First-principles data

* monoclinic HfO2 [P21/c], Hg on Hf's site, charge -3, spin 1/2, about C1 symmetry: PBEsol on HSE06 geometries (remark: this charge is never the stable one) total net spin on hafnium atoms 0.14 electrons, total net spin on mercury atoms 0.39 electrons, total net spin on oxygen atoms 0.47 electrons